First-principles data

## reaction Si2Cl6* → 2 SiCl3* on Ni/Si-terminated NiSi(010) (axes b < a < c)
rev-vdW-DF2 results
remark: a lower path, on which other bonds change too, may exist; DFT didn't follow the whole path
breaking Si–Si bond length in the transition state: 2.36 angstrom
imaginary frequency of the transition state (magnitude, rigid slab): 76 cm^-1
total net Bader charge of the adsorbed species in the TS geometry: -0.28 e
E_ZPE(TS) − E_ZPE(IS): -0.02 eV